Calculations on Ga diffusion along the Σ7 (21-30)[0001] symmetric tilt grain boundary in hcp Ru with RPBE (remark: the same calculation in r2SCAN missed its lab check; may depend on the cell's width) yield a total activation energy for diffusion along [0001] of 2.27 eV, an activation energy in the easiest direction minus the bulk value of -2.09 eV and an activation energy in the easiest direction minus the bulk value, plus the segregation energy of -2.90 eV.
Calculations on Ga diffusion along the Σ5 (210)[001] symmetric tilt grain boundary in fcc Rh with DFT (r2SCAN) (remark: this method missed its lab check) yield a total activation energy for diffusion along [001] of 1.79 eV, a total activation energy for diffusion along [1-20] of 2.33 eV, an activation energy in the easiest direction minus the bulk value of -1.58 eV and an activation energy in the easiest direction minus the bulk value, plus the segregation energy of -2.04 eV.
Calculations on Si diffusion along the Σ7 (321)[-111] symmetric tilt grain boundary in bcc Mo with RPBE (remark: the same calculation in r2SCAN missed its lab check) yield a total activation energy for diffusion along [-111] of 1.05 eV, a total activation energy for diffusion along [1-45] of 3.64 eV, an activation energy in the easiest direction minus the bulk value of -2.74 eV and an activation energy in the easiest direction minus the bulk value, plus the segregation energy of -3.65 eV.
Calculations on migration of S atoms through the bulk iridium lattice with DFT (PBEsol) (remark: the same calculation in r2SCAN missed its lab check) yield a Q = E_f + E_m (E_f = 0 if no defect must form) of 3.02 eV.
With RPBE, we obtain for intergranular ruthenium diffusion along the Σ3(111)[1-10] symmetrical tilt boundary in fcc copper (remark: the same calculation in r2SCAN missed its lab check) a total activation energy for diffusion along [1-10] of 2.14 eV, a total activation energy for diffusion along [11-2] of 2.14 eV, an activation energy in the easiest direction minus the bulk value of -0.06 eV and an activation energy in the easiest direction minus the bulk value, plus the segregation energy of -0.05 eV.